Simulation summary

layered hexagonal AlN co-doped with 16.7 cat% Mg and 16.7 cat% Zr, held flat, +1% biaxial strain relative to the wurtzite phase's (0001) plane, one Al32Mg8Zr8N48 SQS cell | r²SCAN+rVV10 (remark: not checked against measurements) | film energy relative to the wurtzite-type film: 194.0 meV per formula unit
near-interfacial H_i defect in the SiO2-on-4H-SiC(1-100) structure, z = 5.6 Å into a-SiO2 (z = 0 at interface 2), nearest bonded atoms 1 O at q = +1 and 1 O at q = -1 | HSE06 (remark: one site in one model) | M_tot (spin) for charge state +1: 0.00 μ_B | shortest bond length of the H atom, to O, charge state +1: 0.973 angstrom | IAO-based partial atomic charge on H at total charge +1: 0.44 e
otherwise clean (110)-oriented GaSb surface, reaction AsH3(g) + Cl* → AsH2* + HCl(g) (exchange with a surface group; the molecule's H atom bonds to the surface group's Cl atom, and the rest of the molecule stays on the surface) at a surface Ga atom, Sb-H at a neighbouring site, 1.58 nm² periodic surface cell | rev-vdW-DF2//r²SCAN+rVV10 (remark: not checked against measurements) | E_a (relative to the adsorbed state): 0.72 eV | TS energy vs. separated reactants: 0.11 eV | E_a,rev (from adsorbed products): 0.06 eV | energetic span δE, max(E_j − E_i) with state j after state i, desorption included: 1.12 eV
Ge(111) with one H on each top Ge atom, etch step (*Ge)2GeCl2 + Cl(g) → (*Ge)GeCl3 + *Ge• (Cl• breaking the Ge-Ge back bond; once the site has reacted with 1 HCl), 1.25 nm² supercell | HSE06-D3(BJ)//r²SCAN+rVV10 (remark: this method missed its lab check on barriers; a barrierless path may exist; its electronic state is in doubt; semilocal DFT tends to lower or remove radicals' barriers; without the halogen atom's spin-orbit coupling) | E_TS relative to the separated reactants: -1.43 eV
a-InZnO (In:Zn = 1:5), metal with a share of the trapped electrons at interstitial H (charge -1; with two electrons trapped on metals) | HSE06 ΔSCF on r²SCAN geometries (remark: not checked against measurements; a learned potential made the glass; without the cell's charged background, about 0.2 eV higher per unit of positive charge; most sites may ionize in a larger cell; some sites include a lasting rearrangement of the glass; most sites are probably less stable than at charge +1) | ΔE_B(Zn 2p) relative to the Zn average in the defect-free film (mean of 30 sites where the atom is Zn): -0.05 eV | Zn 2p XPS binding-energy shift from the element's average in the defect-free film (lowest of 30 sites occupied by Zn): -0.62 eV | ΔBE(Zn 2p) relative to the Zn mean in the defect-free film (max of 30 Zn sites): 0.73 eV | avg. ΔBE(Zn 2p) (6 sites bonded to 2 O, vs. mean Zn BE of the defect-free film): 0.35 eV | avg. ΔBE(Zn 2p) (24 sites bonded to 3 O, vs. mean Zn BE of the defect-free film): -0.15 eV
first transition state of Ge-Si bond scission in GeH(OH)2-SiH3 (cluster model of SiGe) by acid hydrolysis with H3O⁺ in water, 3 further explicit waters, etchant at 1 mol/L, dissociative path; at this point: Ge-Si breaks and H transfer | ωB97M-V/SMD//B3LYP-D4 | Wiberg bond order between the central Ge and the leaving Si: 0.40 | charge of the central Ge in Knizia's intrinsic atomic orbital scheme: 1.24 e | IAO partial charge of the leaving silicon atom: 0.55 e
Cl_O in low-density a-InGaZnO4 (4.75 g/cm³) | DD-PBE0 (remark: a learned potential made the glass; not checked against measurements; the sites that gave a value needn't be typical) | width (standard deviation) of the distribution over sites of V_O filling energies (from half a molecule of Cl2, charge going from 0 to +1, E_F = E_CBM): 0.42 eV
reaction N2H4* → 2 NH2* on Ru(10-15) precovered with 1.2 dmbd per nm², 1.69 nm² cell, dmbd: 2,3-dimethylbutadiene | harmonic transition-state theory on r²SCAN+rVV10//rev-vdW-DF2 (remark: the same calculation in rev-vdW-DF2 missed its lab check on clean surfaces' barriers) | log10(k_f/s⁻¹) at 200 °C: 8.4 | log10(k_f/s⁻¹) at 300 °C: 9.4 | log10(k_f/s⁻¹) at 400 °C: 10.0 | log10 k_b (s⁻¹ per site, unit coverages) at 300 °C: -15.4
a-GaZnO (Ga:Zn = 5:1), O atom (bonded to 3 Ga; 2.71 Å from the defect) at an O vacancy holding two H (charge +2; as one H on metal and a hydroxyl; the missing O was bonded to 2 Ga and 1 Zn; nearest metals Ga at 1.8 Å, Ga at 2.1 Å, Zn at 2.5 Å, Ga at 2.9 Å and Ga at 3.1 Å) | LAK on r²SCAN geometries (remark: such values missed their lab check; a learned potential made the glass) | ¹⁷O quadrupole coupling constant (C_Q): 5.44 MHz
zinc-blende ZnS (F-43m), Pt on Zn's site | r²SCAN (remark: this charge state isn't settled) | r_min(Pt–S), charge state q = +1: 2.37 angstrom | platinum displacement from the lattice site in the +1 charge state: 0.04 angstrom
adsorbed CH2CHCHC → adsorbed CHCHCHC + adsorbed H on η2-CuAl(001) with Al/Cu termination, lattice axes labelled so that b < c < a | harmonic transition-state theory on r²SCAN+rVV10//rev-vdW-DF2 (remark: the same calculation in rev-vdW-DF2 missed its lab check on barriers) | log10(k_f/s⁻¹) at 200 °C: 3.0 | log10(k_f/s⁻¹) at 300 °C: 4.7 | log10(k_f/s⁻¹) at 400 °C: 5.9 | log10 k_b (s⁻¹ per site, unit coverages) at 300 °C: 7.9
CuCl(110) surface, reaction Cu(CH3CN)* + CH3CN(g) → Cu(CH3CN)2* at a top Cu atom (originally bonded to 3 Cl), 1.60 nm² supercell | ωB97M-V//r²SCAN+rVV10 (remark: not checked against measurements; the whole slab distorted, so it may not be the real surface) | reaction energy for uptake of the ligand: -0.79 eV
gas-phase ion-pair formation e⁻ + AsMe2(NiPr2) → AsMe2⁻ + NiPr2⁺ (rearranged) + e⁻ | ωB97M-V//ωB97X-D3(BJ) (remark: not checked against measurements) | thermochemical threshold at 0 K: 6.31 eV
Ta at the Ru(0001)/bilayer graphene coincidence interface, 1 solute atom/0.82 nm², supercell matching 13:16 surface cells, rotation θ = 13.9°, ε(graphene) = -1%, -1% | r²SCAN+rVV10 (remark: not checked against measurements; an idealized interface, with no sites tried inside the graphene) | free-surface segregation energy from a substitutional site in bulk Ru (negative if bound) (solute on the graphene fracture surface): 7.33 eV
gaseous RhCp(C2H4)(CO), name: carbonyl(cyclopentadienyl)(ethylene)rhodium | G0W0@ωB97X-D3(BJ)//ωB97X-D3(BJ) (remark: not checked against measurements) | E_B of occupied level 13 (numbered from the HOMO, degenerate levels grouped): 15.0 eV | E_B of occupied level 14 (numbered from the HOMO, degenerate levels grouped): 15.2 eV | E_B of occupied level 15 (numbered from the HOMO, degenerate levels grouped): 15.4 eV | E_B of occupied level 16 (numbered from the HOMO, degenerate levels grouped): 15.9 eV | E_B of occupied level 17 (numbered from the HOMO, degenerate levels grouped): 17.8 eV | E_B of occupied level 18 (numbered from the HOMO, degenerate levels grouped): 18.2 eV
the reaction SiH3CH3* → SiH2CH3* + H* on Si-terminated tetragonal MoSi2(112) precovered with 8.1 Cl per nm², 1.24 nm² cell | r²SCAN+rVV10//rev-vdW-DF2 (remark: the same calculation in rev-vdW-DF2 missed its lab check on clean surfaces' barriers; the surface itself rearranges; the layer has a lower arrangement that the search missed; the layer rearranges into a higher form than its reference, and a lower one may exist; may include a further rebuilding of the surface) | forward barrier E_a,fwd, referenced to the adsorbed reactant: 1.60 eV